Calculated properties

Formula & Space group & Theory & Result \\
\hline
trigonal Cs2TeF6 & P-3m1 & HSE06 & theoretical energy gap 5.12 eV \\
orthorhombic YScCmSbO7 & Imma & r²SCAN & absolute local spin moment on curium including SOC 6.22 Bohr magnetons \\